Computed values

compound	system	functional	remark	initial-state O 1s binding-energy shift (relative to its element's mean in the defect-free film) [eV]	initial-state O 1s binding-energy shift (relative to the same atom without the defect) [eV]
amorphous-phase InGaZnO4	O atom (bonded to 1 In and 2 Ga; 3.00 Å from the defect) at an O vacancy holding one H (charge +1; as H on metal; the missing O was bonded to 2 In and 1 Ga; nearest metals Ga at 1.9 Å, In at 2.1 Å, In at 2.7 Å, In at 3.5 Å and In at 3.6 Å)	r2SCAN meta-GGA	not checked against measurements; a learned potential made the glass; without the cell's charged background, about 0.2 eV higher per unit of positive charge; with the core hole its sign may differ	0.35	0.11